Calculated properties

TlPdS2O8 [P-1]; r2SCAN; density-of-states mass of conduction electrons 14 m0; NC (300 K) 1.3e+21 cm⁻³; energy separation to the next conduction band of the same spin 0.15 eV; hole effective mass 9.7 m0; density of states effective mass of holes 7.6 m0; NV (300 K) 5.3e+20 cm⁻³
C6H6CuN8O4 [P21/c]; r2SCAN+rVV10 shifted to the HSE06 gap; 589 nm refractive index along an indicatrix axis inclined at 23° to a 1.64; index of refraction along b at a wavelength of 589 nm 1.72; RI at 589 nm (35° from the c axis) 1.74
InCuNiMn [F-43m]; r2SCAN + spin-orbit coupling; spin-only saturation magnetization μ₀M_s 0.89 T
NpLa2Na3Te6 [C2/m]; HSE06; computed min. direct gap 1.81 eV
In4NiYb [Cmcm]; r2SCAN; unscreened plasma frequency 4.36 eV; rms electron group velocity at EF 6.09 ×10⁵ m/s; interconnect figure of merit ρλ 16.6 ×10⁻¹⁶ Ω m²; lowest Drude plasma frequency 3.39 eV; highest plasma frequency ωp in any direction 5.19 eV; resistivity–mean free path product along the best axis 12.2 ×10⁻¹⁶ Ω m²
Cr2NiO4 [Ima2]; r2SCAN; average on-site plus induced spin moment μs per Ni 1.89 μ_B
Al4Ir5Fe [P4/mmm]; r2SCAN; volume dependence of the magnetic moment, ∂ln m/∂ln V 0.32; inverse volume compressibility 250 GPa
V2Ni2O7 [P21/c]; r2SCAN+U; total magnetic moment per atom 0.00 μB per atom